Calculated properties

| Crystal | System | Functional | Remark | Surface-normal component of the infrared intensity per cell [km/mol] |
|---|---|---|---|---|
| Si(100)-(2×1):H,OH (one of each per dimer, OH at the same end of every dimer in a row) | band of the antisymmetric C-H stretch of CH2 bonded to C and N (mixed with the antisymmetric C-H stretch of CH3 bonded to N; the higher in wavenumber of 2 such; one mode per cell) at the reacting site after the step O-H* + Hf(NEtMe)4 → O-Hf(NEtMe)3* + HNEtMe, 1.2 nm² surface cell | rev-vdW-DF2 | not checked against measurements; the product may have lower forms | 4.3 |
| amorphous SiO2 with 4.1 OH/nm² | band of the bend of OH bonded to Si (mixed with the motion of the slab's own bonds; antisymmetric Si-O stretch of OH bonded to Si; the 2nd highest in wavenumber of 4 such; 2 modes per cell), 1.5 nm² surface cell | PBEsol | not checked against measurements; one small patch, and a learned potential made the glass | 0.1 |